Compound	Symmetry	Theory	Magnetic moment per atom [μB/atom]
intermetallic Ru3Co	No. 44	PBE	0.15